{"formula": "an O vacancy with added 2 F near the interface of amorphous HfO2 on amorphous InGa3Zn2O8", "case": "6.3 Å into the amorphous InGa3Zn2O8 from interface 1", "xc": "DFT-r2SCAN", "remark": "one site in one model; not checked against measurements", "binding energy (positive if bound) relative to 2 separate atoms of interstitial F 5.4 Å into the amorphous InGa3Zn2O8 (Fermi level at the CBM of amorphous InGa3Zn2O8) [eV]": 2.23}